Simulation summary

At the r²SCAN+rVV10 level, the reaction N-H* + HfCp(OMe)3 → N-Hf(C5H5)(OMe)2* + MeOH (HfCp(OMe)3 = (cyclopentadienyl)trimethoxohafnium) on AlN(0001), with NH2 on three in four of the top Al atoms and NH3 on the rest (1.00 nm² cell) (remark: not checked against measurements; the polar slab has an unscreened field) shows a reaction energy from the separated reactants to the adsorbed products of -0.31 eV, a ΔE_rxn (separated reactants → separated products) of -0.18 eV and a desorption energy of the gaseous by-product of 0.13 eV.
At the HSE06 on r²SCAN+rVV10 geometries level, a substrate-free Hf0.5Zr0.5O2 film 4 cation layers thick, cut parallel to the (110) plane of the tetragonal P42/nmc crystal (indexed on a 3.6 × 3.6 × 5.2 Å cell, Hf and Zr in alternate planes, with 2 H2O taken up on each face per 26 Å² cell) (remark: not checked against measurements; sensitive to the arrangement of H; the k-mesh can miss a band edge) shows an ionisation energy (mean of both faces) of 6.63 eV, a mean electron affinity of the two faces of 0.75 eV and a theoretical band gap (counting any surface states) of 5.89 eV.